crystal  case  method  remark  ¹⁷O C_Q [MHz]  η$_{Q}$
low-density a-InGaZnO$_{4}$ (ρ = 4.75 g/cm³)  O atom (neighbours Zn at 1.98 Å (which has 4 O), In at 2.10 Å (4 O), Zn at 2.11 Å (4 O), In at 2.17 Å (5 O); 2.49 Å from the defect) at an O vacancy (charge +2; the missing O was bonded to 1 In, 1 Ga and 1 Zn; nearest metals Ga at 2.1 Å, In at 2.5 Å, Zn at 2.5 Å, In at 3.3 Å and Ga at 3.4 Å)  HSE06 on r2SCAN geometries  such values missed their lab check; a learned potential made the glass  -2.74  0.89